{"compound": "CdCu₄Er", "space_group": "F-43m", "method": "r2SCAN meta-GGA", "B0 [GPa]": 118}
{"compound": "BaBON", "space_group": "P2₁/c", "method": "r2SCAN meta-GGA", "B0 [GPa]": 74}
{"compound": "Ti6InSn", "space_group": "Pm-3", "method": "r2SCAN meta-GGA", "B0 [GPa]": 112}
{"compound": "PtCs₄S", "space_group": "P4/mmm", "method": "r2SCAN meta-GGA", "B0 [GPa]": 15}
{"compound": "NaKO", "space_group": "P4/nmm", "method": "r2SCAN meta-GGA", "B0 [GPa]": 43}
{"compound": "Rh₂SrO₄", "space_group": "Pmmn", "method": "r2SCAN meta-GGA", "B0 [GPa]": 136}
{"compound": "Mg2(PO4)(OH)", "space_group": "Pnma", "method": "r2SCAN meta-GGA", "B0 [GPa]": 113}
{"compound": "C₂₀H₂₂O₄", "space_group": "C2", "method": "r2SCAN+rVV10", "B0 [GPa]": 12}
{"compound": "ditungsten nitride", "space_group": "P6₃/mmc", "method": "r2SCAN meta-GGA", "B0 [GPa]": 375}
{"compound": "cotunnite-type lead bromide", "space_group": "Pnma", "method": "r2SCAN+rVV10", "B0 [GPa]": 27}
{"compound": "Y₃La", "space_group": "Cmcm", "method": "r2SCAN meta-GGA", "B0 [GPa]": 35}
{"compound": "ordered Sn₀.₈₇₅Ge₀.₁₂₅O₂", "space_group": "Immm", "method": "r2SCAN meta-GGA", "B0 [GPa]": 210}